First-principles data

- a-InGaZnO (In:Ga:Zn = 1:3:6), O atom (bonded to 2 In, 1 Ga and 1 Zn; 3.58 Å from the defect) at interstitial H (charge +1; as a hydroxyl; nearest metals Ga at 2.3 Å, Zn at 2.5 Å, In at 2.6 Å, In at 2.9 Å and Ga at 2.9 Å): HSE06 on r²SCAN geometries (remark: such values missed their lab check; a learned potential made the glass) ¹⁷O NMR quadrupolar coupling parameter C_Q -3.41 MHz
- a-InGaZnO (In:Ga:Zn = 1:2:1), O atom (bonded to 2 In and 1 Ga; 3.08 Å from the defect) at an O vacancy (charge +2; the missing O was bonded to 1 In and 2 Ga; nearest metals In at 1.8 Å, Ga at 1.9 Å, Ga at 2.2 Å, Ga at 3.5 Å and Zn at 3.7 Å): LAK on r²SCAN geometries (remark: such values missed their lab check; a learned potential made the glass; includes a lasting rearrangement of the glass) ¹⁷O NMR quadrupolar coupling parameter C_Q 3.21 MHz
- amorphous In-Zn-O with In:Zn = 1:3, O atom (bonded to 4 Zn at 1.93 to 2.18 Å), pristine structure from quench run 2: r²SCAN (remark: such values missed their lab check; a learned potential made the glass) ¹⁷O NMR quadrupolar coupling parameter C_Q -1.76 MHz, EFG tensor asymmetry 0.48
- a-InGaZnO₄ (low density, 4.75 g/cc), O atom (bonded to 2 In and 2 Zn at 1.99 to 2.18 Å), pristine structure from quench run 7: r²SCAN (remark: such values missed their lab check; a learned potential made the glass) ¹⁷O NMR quadrupolar coupling parameter C_Q 2.64 MHz, EFG tensor asymmetry 0.71